Calculated properties

| formula | system | theory | remark | result |
|---|---|---|---|---|
| gaseous RuBr2(CO)4⁺ | doublet, cation of: dibromotetracarbonylruthenium | ωB97X-D3(BJ) | - | Hirshfeld partial charge on ruthenium 0.32 e; Hirshfeld charge on each Br atom 0.05 e; lowest net charge of one carbonyl ligand from Hirshfeld population analysis 0.13 e; max. signed Hirshfeld charge on one CO ligand 0.16 e; Hirshfeld spin population ρ_spin(Ru) 0.01; Hirshfeld spin population per Br atom 0.49 |
| gaseous RuMe3⁻ | singlet, anion of: trimethylruthenium | ωB97X-D3(BJ) | - | Hirshfeld partial charge on ruthenium 0.04 e; charge per CH3 ligand (Hirshfeld) -0.35 e |
| gaseous RuF(CO)⁻ | triplet, anion of: carbonylfluororuthenium | ωB97X-D3(BJ) | - | Hirshfeld partial charge on ruthenium 0.02 e; Hirshfeld partial charge on fluorine -0.51 e; Hirshfeld charge on the CO ligand -0.51 e; Hirshfeld spin population ρ_spin(Ru) 2.01; Hirshfeld spin population ρ_spin(F) 0.02; spin population (Hirshfeld) of coordinated CO -0.03 |
| gaseous Ru(PH3)⁺ | quartet, cation of: (phosphine)ruthenium | ωB97X-D3(BJ) | - | Hirshfeld partial charge on ruthenium 0.64 e; Hirshfeld partial charge on the phosphine ligand 0.36 e; Hirshfeld spin population ρ_spin(Ru) 2.93; PH3 ligand spin population (Hirshfeld) 0.07 |
| gaseous Ru(acac)(CO)⁻ | triplet, anion of: (acetylacetonato)(carbonyl)ruthenium | ωB97X-D3(BJ) | a ground state's spin is unsure | Hirshfeld partial charge on ruthenium 0.01 e; Hirshfeld charge on the acac ligand -0.55 e; Hirshfeld charge on the CO ligand -0.46 e; Hirshfeld spin population ρ_spin(Ru) 1.91; Hirshfeld spin population on the acetylacetonato ligand 0.10; spin population (Hirshfeld) of coordinated CO -0.02 |
| gaseous RuCl2(NH2)⁻ | triplet, anion of: amidodichlororuthenium | ωB97X-D3(BJ) | - | Hirshfeld partial charge on ruthenium 0.18 e; Hirshfeld charge on each Cl atom -0.47 e; sum of Hirshfeld atomic charges in the amido ligand -0.24 e; Hirshfeld spin population ρ_spin(Ru) 1.74; Hirshfeld spin population per Cl atom 0.06; spin population of the amido fragment from Hirshfeld analysis 0.14 |
| gaseous RuH2⁺ | quartet, rearranged, cation of: ruthenium dihydride | ωB97X-D3(BJ) | - | Hirshfeld partial charge on ruthenium 0.86 e; Hirshfeld charge on each H atom 0.07 e; Hirshfeld spin population ρ_spin(Ru) 2.95; Hirshfeld spin population per H atom 0.02 |
| gaseous RuF2 | name: ruthenium difluoride | ωB97X-D3(BJ) | - | Hirshfeld partial charge on ruthenium 0.67 e; Hirshfeld charge on each F atom -0.33 e; Hirshfeld spin population ρ_spin(Ru) 3.58; Hirshfeld spin population per F atom 0.21 |
| gaseous RuCl2Br⁺ | triplet, cation of: bromodichlororuthenium | ωB97X-D3(BJ) | a ground state's spin is unsure | Hirshfeld partial charge on ruthenium 0.58 e; Hirshfeld charge on each Cl atom 0.11 e; Hirshfeld partial charge on bromine 0.20 e; Hirshfeld spin population ρ_spin(Ru) 1.51; Hirshfeld spin population per Cl atom 0.16; Hirshfeld spin population ρ_spin(Br) 0.17 |
| gaseous RuCl4⁺ | doublet, cation of: ruthenium tetrachloride | ωB97X-D3(BJ) | - | Hirshfeld partial charge on ruthenium 0.66 e; Hirshfeld charge on each Cl atom 0.09 e; Hirshfeld spin population ρ_spin(Ru) 0.59; Hirshfeld spin population per Cl atom 0.10 |
| gaseous RuCpCl(CO)⁺ | doublet, cation of: carbonylchloro(cyclopentadienyl)ruthenium | ωB97X-D3(BJ) | - | Hirshfeld partial charge on ruthenium 0.47 e; Hirshfeld charge on the Cp ligand 0.46 e; Hirshfeld partial charge on chlorine -0.11 e; Hirshfeld charge on the CO ligand 0.18 e; Hirshfeld spin population ρ_spin(Ru) 0.71; cyclopentadienyl ligand spin population from Hirshfeld analysis 0.03 |
| gaseous Ru(acac)(CO)2 | name: (acetylacetonato)dicarbonylruthenium | ωB97X-D3(BJ) | - | Hirshfeld partial charge on ruthenium 0.37 e; Hirshfeld charge on the acac ligand -0.25 e; net Hirshfeld charge of each carbonyl (CO) ligand -0.06 e; Hirshfeld spin population ρ_spin(Ru) 1.00; Hirshfeld spin population on the acetylacetonato ligand 0.02; Hirshfeld-integrated spin density on each CO fragment -0.01 |
| gaseous RuCpEt⁻ | doublet, anion of: (cyclopentadienyl)(ethyl)ruthenium | ωB97X-D3(BJ) | - | Hirshfeld partial charge on ruthenium 0.10 e; Hirshfeld charge on the Cp ligand -0.68 e; q_Hirshfeld(Et) -0.42 e; Hirshfeld spin population ρ_spin(Ru) 0.79; cyclopentadienyl ligand spin population from Hirshfeld analysis 0.12; Hirshfeld spin population on the ethyl ligand 0.09 |
| gaseous RuOF2⁻ | doublet, anion of: difluorooxoruthenium | ωB97X-D3(BJ) | - | Hirshfeld partial charge on ruthenium 0.27 e; Hirshfeld partial charge on oxygen -0.45 e; Hirshfeld charge on each F atom -0.41 e; Hirshfeld spin population ρ_spin(Ru) 0.74; Hirshfeld spin population ρ_spin(O) 0.21; Hirshfeld spin population per F atom 0.02 |
| gaseous RuF2(CO)4⁻ | doublet, in loosely held pieces, anion of: tetracarbonyldifluororuthenium | ωB97X-D3(BJ) | - | Hirshfeld partial charge on ruthenium 0.34 e; Hirshfeld charge on each F atom -0.41 e; Hirshfeld spin population ρ_spin(Ru) 0.60; Hirshfeld spin population per F atom 0.03 |
| gaseous Ru(OH)4⁻ | quartet, anion of: tetrahydroxoruthenium | ωB97X-D3(BJ) | - | Hirshfeld partial charge on ruthenium 0.44 e; Hirshfeld charge on each OH ligand -0.36 e; Hirshfeld spin population ρ_spin(Ru) 2.45; net Hirshfeld spin on each coordinated OH group 0.14 |
| gaseous RuO(OH)⁻ | singlet, anion of: hydroxooxoruthenium | ωB97X-D3(BJ) | a ground state's spin is unsure | Hirshfeld partial charge on ruthenium -0.20 e; q_Hirshfeld(terminal O on central Ru) -0.47 e; charge on the hydroxy group from Hirshfeld population analysis -0.34 e |
| gaseous Ru(tBu-dad)⁺ | doublet, cation of: (1,4-di-tert-butyl-1,4-diazabutadiene)ruthenium | ωB97X-D3(BJ) | - | Hirshfeld partial charge on ruthenium 0.39 e; Hirshfeld charge on the 1,4-di-tert-butyl-1,4-diazabutadiene ligand 0.61 e; Hirshfeld spin population ρ_spin(Ru) 1.12; Hirshfeld spin population on the 1,4-di-tert-butyl-1,4-diazabutadiene ligand -0.12 |
| gaseous Ru(MeCp)(NH2)⁻ | doublet, anion of: amido(methylcyclopentadienyl)ruthenium | ωB97X-D3(BJ) | - | Hirshfeld partial charge on ruthenium 0.05 e; methylcyclopentadienyl ligand charge (Hirshfeld) -0.68 e; sum of Hirshfeld atomic charges in the amido ligand -0.37 e; Hirshfeld spin population ρ_spin(Ru) 0.82; net spin on the CH₃C₅H₄ ligand in the Hirshfeld scheme 0.14; spin population of the amido fragment from Hirshfeld analysis 0.05 |
| gaseous Ru(dmbd)(CO)2 | name: dicarbonyl(2,3-dimethylbutadiene)ruthenium | ωB97X-D3(BJ) | - | Hirshfeld partial charge on ruthenium 0.30 e; Hirshfeld charge on the 2,3-dimethylbutadiene ligand -0.13 e; net Hirshfeld charge of each carbonyl (CO) ligand -0.09 e |
| gaseous RuH2(PF3)2⁺ | doublet, rearranged, cation of: dihydridobis(trifluorophosphine)ruthenium | ωB97X-D3(BJ) | - | Hirshfeld partial charge on ruthenium 0.40 e; Hirshfeld charge on each H atom 0.05 e; Hirshfeld spin population ρ_spin(Ru) 0.97; Hirshfeld spin population per H atom 0.01 |
| gaseous RuOF4⁻ | doublet, anion of: tetrafluorooxoruthenium | ωB97X-D3(BJ) | a ground state's spin is unsure | Hirshfeld partial charge on ruthenium 0.74 e; Hirshfeld partial charge on oxygen -0.30 e; lowest Hirshfeld partial charge on any F atom -0.41 e; maximum Hirshfeld partial charge among the F atoms -0.31 e; Hirshfeld spin population ρ_spin(Ru) 0.62; Hirshfeld spin population ρ_spin(O) 0.31 |
| gaseous RuBr4⁻ | quartet, anion of: ruthenium tetrabromide | ωB97X-D3(BJ) | a ground state's spin is unsure | Hirshfeld partial charge on ruthenium 0.30 e; Hirshfeld charge on each Br atom -0.33 e; Hirshfeld spin population ρ_spin(Ru) 2.43; Hirshfeld spin population per Br atom 0.14 |
| gaseous Ru(acac)2(CO)2⁻ | doublet, anion of: bis(acetylacetonato)dicarbonylruthenium | ωB97X-D3(BJ) | - | Hirshfeld partial charge on ruthenium 0.40 e; Hirshfeld charge on each acetylacetonato ligand -0.52 e; net Hirshfeld charge of each carbonyl (CO) ligand -0.18 e; Hirshfeld spin population ρ_spin(Ru) 0.87; Hirshfeld spin population on each acetylacetonato ligand 0.08; Hirshfeld-integrated spin density on each CO fragment -0.01 |